Calculated properties

Calculations on BiYF6 in Fm-3m with GAM yield a calculated direct band gap of 5.542 eV.
Calculations on KMgCuSe2 in P2/c (at 2 GPa) with r²SCAN yield an atomic volume of 24.1 Å³/atom.
Calculations on WRu2Ir in P4/mmm with r²SCAN yield a ρλ perpendicular to the c-axis of 7.477 10⁻¹⁶ Ω m² and a ρ_0 × λ (∥ c) of 8.030 10⁻¹⁶ Ω m².
Calculations on Fe5CoAl3Si3 in Imm2 with r²SCAN yield an average bond length from Fe to its 8 closest atoms of 2.398 Å.
Calculations on YRhC2 in Amm2 with SCAN (remark: doubtful: it includes the strain energy of another functional's geometry) yield an E_f of -0.47 eV per atom.
Calculations on Y2CN2O2 in P-3m1 (+3% equibiaxial strain in (0001)) with r²SCAN yield an ε_zz (z normal to the (0001) plane) of -2.099 %.
Calculations on Ta3Mo5 in P4/mmm with mBEEF yield a N(E) within ~0.2 eV of E_F of 0.446 states/eV per atom.
Calculations on Ti2Co in I4/mmm (external pressure of 2 GPa) with r²SCAN yield a volume change of -1.402 %.
Calculations on NaCa2InBr6 in R3 with optPBE-vdW yield an E_f of -1.97 eV per atom.
With PBEsol+SOC, we obtain for B2AsSb in P-4m2 (uniaxial [001] strain of -2.25%) a calculated energy band gap of 0.47 eV.
Calculations on ordered Cs0.5Rb1.5KTlTe2 in Pm with r²SCAN yield an atomic volume of 47.2 Å³/atom.
With HSE, we obtain for ScCoC2 in Amm2 (remark: without LO-TO splitting) a top zone-centre optical mode of 1423 1/cm.
Calculations on Ga2AlN3 in C2221 with LDA yield an E_f of -1.12 eV per atom.
Calculations on Ga4AlAs2Bi3 in Imm2 (on the lattice of Ga4AlAs2Sb3) with TASK yield a N(E) within ~0.2 eV of E_F of 0.007 states/eV per atom.
Calculations on SiO2 in Ibam with r²SCAN yield a relative permittivity ε_r (electronic contribution, averaged over directions) of 2.343 and a polarization-averaged long-wavelength refractive index of 1.531. As measured, SiO2 (phase not stated) has an electronic permittivity of 2.3 (from n squared). As measured, SiO2 (quartz, P3121) has a refractive index of 1.55 (average index).
Calculations on BaCa2I2Br4 in C2 with r²SCAN+D4 (remark: doubtful) yield an orientationally averaged effective hole mass (harmonic average) of 3.262 mₑ.
Calculations on ordered Mg0.25Cd0.5Zn0.25Se in Cm with GGA-PBEsol yield a B_0 of 53 GPa.
With GGA-PBEsol, we obtain for NaAgMgSiTe4 in I-4 a lowest optical phonon frequency at Γ (imaginary shown as negative) of 17.98 1/cm, a relative permittivity ε_r (electronic contribution, averaged over directions) of 7.313 and a polarization-averaged long-wavelength refractive index of 2.704.
Calculations on CdSnTeO6 in P312 (with the lattice vectors of CdGeTeO6) with r²SCAN0 yield a calculated energy band gap of 5.29 eV.
Calculations on MgAgInAl in Cm with HSE yield a calculated energy band gap of 0.00 eV.
With GGA-PBEsol, we obtain for SrZn2AlSi in I4mm a lowest optical phonon frequency at Γ (imaginary shown as negative) of 85.17 1/cm, a basal-plane resistivity due to electron-phonon scattering at room temperature of 11.81 μΩ-cm, a phonon-limited resistivity along the c axis at room temperature of 29.86 μΩ-cm, a dimensionless electron–phonon coupling λ_el-ph of 0.259 and a mean free path of electrons at room temperature of 14.56 nm.
With rev-vdW-DF2, we obtain for ZrPtGa in P63/mmc (remark: without LO-TO splitting) a top zone-centre optical mode of 252 1/cm.
With HSE03, we obtain for Ga3Ge in Fm-3m a calculated energy band gap of 0.00 eV.
Calculations on Ba4Y3LuO10 in Cm (-3% equibiaxial strain in (010)) with r²SCAN yield a maximum first-shell bond length around barium of 2.946 Å and an ε_zz (z normal to the (010) plane) of 3.042 %.